revPBE gives tetragonal AgAuLa₂Sb₄ in P4̄m2, tetragonal a formation energy per atom of -0.73 eV per atom. MACE-MPA-0 (machine-learned potential) gives rhombohedral Ni₃Pd₂ in R3̄m, rhombohedral a formation energy per atom of 0.07 eV per atom. PBE predicts that trigonal ordered Sc₀.₅Al₀.₅N in P3m1, trigonal (at 9 gigapascals) has a frequency of the lowest Γ-point optical mode (negative values denote imaginary frequencies) of 207.6 cm-1 and a mean electronic dielectric constant ε_∞ of 5.854. LDA predicts that rhombohedral CoIr in R3̄m, rhombohedral (+2.4% [112̄0] uniaxial strain) (remark: doubtful) has a strain energy of 10.54 meV atom⁻¹. WC predicts that cubic Li₃Y in Fm3̄m, cubic has an electronic density of states near the Fermi level (within about 0.2 eV) of 1.211 states/eV per atom and a mean magnitude of the group velocity on the Fermi surface of 2.753 10⁵ m/s. PBE predicts that Pb3Si3N8 in R-3m has a calculated VBM–CBM gap of 0.00 eV. r2SCAN predicts that hexagonal BrLa₅Pb₃ in P6₃/mcm, hexagonal has an electronic density of states near the Fermi level (within about 0.4 eV) of 0.748 states/eV per atom. PET-OMat-S (machine-learned potential) gives tetragonal Co₆TaW in P4/mmm, tetragonal an atomic volume of 11.8 Å3/atom. PBEsol gives Cu2ZnTiS4 in I-42m a modulus of rigidity (Hill average) of 19.80 GPa, a VRH Young's modulus of 55.29 GPa, an elastic stiffness coefficient c11 of 107.9 GPa, an elastic stiffness coefficient c12 of 85.51 GPa and an elastic stiffness coefficient c13 of 76.58 GPa. SevenNet-0 (machine-learned potential) gives monoclinic Si₄VW in C2/m, monoclinic an atomic volume of 13.3 Å3/atom. PBEsol predicts that monoclinic HfN₇V₂Zr₄ in Cm, monoclinic has a minimum distance from Hf to its nearest neighbors of 2.171 angstrom and a maximum distance from Hf to its first-shell neighbors of 2.324 angstrom. rev-vdW-DF2 predicts that zincblende Sn₀.₅Ge₀.₅ has a modulus of rigidity (Hill average) of 26.68 GPa, a VRH Young's modulus of 66.32 GPa, an E − E_WZ of -17.31 meV atom⁻¹, a Poisson's ratio (Voigt–Reuss–Hill average) of 0.243, a calculated Vickers hardness (empirical relation) of 4.028 GPa and a longitudinal sound speed in the polycrystalline material of 3.872 km s⁻¹.